Compound, Space group, Case, Functional, Remark, Result
CdMg3Au2Pd6, I4mm, fixed Pd6Au2Zn3Cd cell, r²SCAN+rVV10, -, "near-Fermi-level density of states (DOS, window half-width ≈ 0.4 eV) 0.228 states/eV per atom"
SnSi7, P-4m2, -1.2% (001) biaxial strain, DFT (r2SCAN), without LO-TO splitting, highest Γ-point phonon frequency 503 cm-1
HfZrO4, Pmn21, -1.5% uniaxial strain along [100], PET-OMAD-S (machine-learned potential), -, average volume per atom 9.8 Å³/atom
PbCdTl2Br6, R3, -, DFT (r2SCAN), -, hole eff. mass (directional harmonic avg.) 1.037 m_e
GaIr3YGd, R3m, 8 GPa, DFT (PBEsol), -, net magnetic moment μ 1.17 μB/atom
AlScMnS2Se2, P1, -, TPSS, doubtful, hole eff. mass (directional harmonic avg.) 1.815 m_e
PbFeMn2, P4/mmm, -, WC, -, "near-Fermi-level density of states (DOS, window half-width ≈ 0.4 eV) 0.919 states/eV per atom; spin polarisation near the Fermi level -20.21 %; highest spin magnetic moment among all atomic sites 2.748 Bohr magnetons"
GaPd2Sc3, P4/mmm, -, rev-vdW-DF2, "doubtful: the average over energy may be far from the value at the Fermi level itself, and can even change the other way", "near-Fermi-level density of states (DOS, window half-width ≈ 0.2 eV) 0.673 states/eV per atom"
MgAgSr2, Amm2, -, HSEsol, -, average volume per atom 34.9 Å³/atom
Ga2InN3, P3m1, "under biaxial strain of +2.4% in the (0001) plane, other dimensions fixed", GFN1-xTB (tight binding), -, strain energy per atom 10.29 meV/atom; half-trace of the in-plane stress tensor (compression negative) 4.536 GPa
Zn4SeTe3, P3m1, -, PBEsol+SOC, doubtful: the gap is so narrow that the bands may be inverted, CBM effective mass 0.07 m_e
PtZrHfS6, P3m1, -, rVV10, -, hole eff. mass (directional harmonic avg.) 0.857 m_e; Voigt–Reuss–Hill shear modulus 27.89 GPa; isotropic Young's modulus in the Voigt–Reuss–Hill (VRH) scheme 68.96 GPa; elastic tensor component C11 148.7 GPa; elastic tensor component C12 34.48 GPa